r2SCAN meta-GGA run on amorphous mixed oxide of indium, gallium and zinc in the atomic proportions 2:1:1, Zn atom (bonded to 4 O; 2.68 Å from the defect) at interstitial H (charge -1; as H on metal; nearest metals In at 1.8 Å, In at 1.9 Å, Zn at 2.7 Å, Zn at 3.0 Å and In at 3.2 Å) (remark: not checked against measurements; a learned potential made the glass; usually not the lowest form at this charge; without the cell's charged background, about 0.2 eV higher per unit of positive charge; with the core hole its sign may differ) finished: ΔEB(Zn 1s, initial state) with respect to the pristine-film Zn average = -0.31 eV, initial-state Zn 1s core-level binding energy shift relative to the same atom in the defect-free structure = -0.06 eV
GGA-PBEsol run on polar orthorhombic (Pca21) Hf0.5Zr0.5O2, (011) film at 0% biaxial strain, one quasi-random Hf16Zr16O64 cell, uniform polarization reversal through the tetragonal structure (remark: the same calculation in r2SCAN+rVV10 missed its lab check; real films switch at far lower fields) finished: intrinsic coercive field for forward switching, from the steepest slope of the energy path = 13.9 MV/cm, ideal coercive field from the steepest point of the switching energy profile, backward = 13.9 MV/cm
harmonic transition-state theory on r2SCAN+rVV10//rev-vdW-DF2 run on reaction Rh(CH2CHCH)* → Rh* + CH2CHCH* on Al/Rh-terminated RhAl(110) precovered with 11.9 Al per nm², A = 1.01 nm² (remark: the same calculation in rev-vdW-DF2 missed its lab check on clean surfaces' barriers; the saddle has no imaginary mode on a rigid slab; the surface itself rearranges) finished: log10(k1/s⁻¹), forward step, T = 200 °C = 7.0, log10(k1/s⁻¹), forward step, T = 300 °C = 8.1, log10(k1/s⁻¹), forward step, T = 400 °C = 8.8, log10 of the reverse rate constant in s⁻¹ at 300 °C, per site at unit coverages = 2.1
r2SCAN meta-GGA run on interstitial boron at the commensurate interface between C54-phase TiSi2(001) and nitrogen-terminated TiN(111), 1 solute per 1.38 nm², 7:19 surface-cell coincidence, twist 4.2°, TiN strain -3.1% and -3.6%, axes set so that a < b < c (remark: not checked against measurements; an idealized interface, with no sites tried inside the TiN; may depend strongly on the coverage; the host has moments that may be an artifact; the conductor would break within itself first; the fracture surfaces are metastable) finished: E_seg^FS, interstitial solute from bulk TiSi2 to the TiSi2 fracture surface (negative = bound) = -0.94 eV